Computed values

Al3Sb2As (P3m1) by SevenNet-0 (machine-learned potential) → shear modulus (VRH average) 20.67 GPa, VRH Young's modulus 54.92 GPa, elastic tensor component C11 81.23 GPa, elastic tensor component C12 38.29 GPa, elastic tensor component C13 37.14 GPa, elastic tensor component C33 93.14 GPa
2H-silicon carbide (P6_3mc), starting prototype: wurtzite by PBEsol → shear modulus (VRH average) 184.7 GPa, VRH Young's modulus 433.8 GPa, elastic tensor component C11 503.5 GPa, elastic tensor component C12 110.3 GPa, elastic tensor component C13 56.35 GPa; vs lab value: SiC (6H, P63mc): Young's modulus = 450 GPa (approximate value); SiC (alpha, P63mc): shear modulus = 180 GPa (ceramic, 298 K, sintered, nearly fully dense, B and C sintering aids)
KBaF3 (Pm-3m) by PET-MAD-S 1.6 (machine-learned potential) → shear modulus (VRH average) 15.61 GPa, VRH Young's modulus 42.25 GPa, elastic tensor component C11 143.8 GPa, elastic tensor component C12 -0.06 GPa, elastic tensor component C44 1.10 GPa, Hill-averaged Poisson ratio 0.353
Ag2AuSn (Pmm2) by SevenNet-0 (machine-learned potential) → shear modulus (VRH average) 7.84 GPa, VRH Young's modulus 22.73 GPa
SnSi5 (P3m1) by PBE → shear modulus (VRH average) 48.43 GPa, VRH Young's modulus 119.3 GPa, elastic tensor component C11 141.1 GPa, elastic tensor component C12 43.06 GPa, elastic tensor component C13 33.88 GPa, elastic tensor component C33 162.3 GPa
MgSc (Pm-3m), on the lattice of MgAg by PET-MAD-S 1.6 (machine-learned potential) → shear modulus (VRH average) 42.26 GPa, VRH Young's modulus 111.8 GPa, elastic tensor component C11 124.8 GPa, elastic tensor component C12 95.73 GPa, elastic tensor component C44 83.24 GPa, Hill-averaged Poisson ratio 0.323
AgCuIn2 (Pmm2) by MACE-MPA-0 (machine-learned potential) → shear modulus (VRH average) 8.29 GPa, VRH Young's modulus 23.27 GPa, Hill-averaged Poisson ratio 0.403, polycrystalline longitudinal sound velocity 2.495 km s⁻¹, speed of sound (shear waves, polycrystal) 1.005 km s⁻¹, Debye temperature Θ_D from the average sound velocity 124.2 K
CaMnSSe (Cm) by PET-OMat-S (machine-learned potential) → shear modulus (VRH average) 28.74 GPa, VRH Young's modulus 74.52 GPa, Hill-averaged Poisson ratio 0.296, polycrystalline longitudinal sound velocity 5.018 km s⁻¹, speed of sound (shear waves, polycrystal) 2.700 km s⁻¹, Debye temperature Θ_D from the average sound velocity 321.8 K